DFT results

Within B3LYP-D4/C-PCM, the transition state in the aqueous cleavage of the Ge-H bond of Ge(GeH3)(SiH3)2-H (a cluster model of SiGe) by F⁻ (3 further explicit waters, etchant at 1 mol/L, direct path with no adduct; at this point: Ge-F forms, Ge-H breaks and H transfer) is found to have a Ge–H(leaving group) distance of 2.314 Å, a magnitude of the unstable-mode frequency of 195 cm⁻¹, an internuclear distance of the nascent Ge–F bond of 1.895 Å and a forming bond–leaving group bond angle of 174 °.